compound; system; functional; remark; log10 of the Eyring rate per bond in s⁻¹ (80 °C, 1 mol/L of etchant)
aqueous oxidation of the Si-Si bond of SiH2(OH)-SiH2PH2 (a cluster model of phosphorus-doped silicon) by H2O2; 3 additional explicit water molecules, 1 M etchant, stepwise oxidation; DLPNO-CCSD(T)/CBS//B3LYP-D4 plus ωB97M-V/SMD solvation; "this method missed its lab check; the change with temperature is unreliable"; -2.9
aqueous-phase oxidation of Si(OH)3-SiH3 (a model cluster for silicon) by HO2⁻ at the Si-Si bond; 2 additional explicit water molecules, 1 M etchant, stepwise oxidation; LC-ωPBE-D3(BJ)/SMD//B3LYP-D4; "this method missed its lab check; the change with temperature is unreliable"; 4.0